compound	space group	method	result
gold aluminum germanide (Au6AlGe2)	C2/m	r2SCAN	lightness in the CIE L*a*b* color space 86; a* (CIELAB colour) 0.00; b* coordinate in CIELAB colour space 2; chroma C* 2
lithium tantalum selenide (LiTaSe3)	C2	r2SCAN	Ta 5d orbital occupancy per atom 3.6; Se 4p orbital occupancy per atom 4.6; occupied Se 4p band center relative to the valence band maximum -2.30 eV